With r2SCAN, we obtain for fluorite NpO2 a strongest Raman line of 441 cm-1.
Calculations on Li6AsS5I in Cc with r2SCAN yield a strongest Raman line of 385 cm-1, a strongest Raman line percent of area of 50, a strongest Raman line efficiency of 1300 ×10⁻⁹ per cm per sr, a total Raman efficiency of 2600 ×10⁻⁹ per cm per sr and a mean electronic permittivity of 3.98.